Computed values

monoclinic Bi<sub>3</sub>TeSe<sub>3</sub> (P2<sub>1</sub>/m, monoclinic), (010) surface plane, 10.1 Å slab / HSE / calculated band gap E<sub>g</sub>: 0.0 eV